Simulation summary

Ge2Sb2O in Cmc21 was studied in r²SCAN+D3(BJ), where its volume equals 25 Å³ per atom.
Within vdW-DF2, V2MoRu in P4/mmm is found to have a lowest optical phonon at the zone centre (negative if imaginary) of 118.9 cm⁻¹.
Within r2SCAN meta-GGA, Ta4GaGeC2 in P-6m2 is found to have a resistivity from phonons at 300 K (in the basal plane) of 17.12 μΩ cm, a resistivity from phonons at 300 K (along c) of 62.85 μΩ cm, an electron-phonon coupling constant λ of 0.431 and an electrons' mean free path at 300 K of 6.901 nm.
Within DFT (PBEsol), Na5H4Cl in Immm is found to have a calculated smallest direct gap of 3.734 eV.